We ran a photovoltaic cell's simulation (drift-diffusion, with HSE06's gap and AMSET on r2SCAN's bands) on SrZn2N2 (P-3m1) (light: sun, lifetime: 1, gap: HSE06, bands: semilocal) and found that its power conversion efficiency (PCE) under sunlight is 18.6 %, its V_oc under sunlight is 0.98 V, its short-circuit current density J_sc normalized to solar irradiance is 234 mA/W and its FF (solar illumination) is 81 %.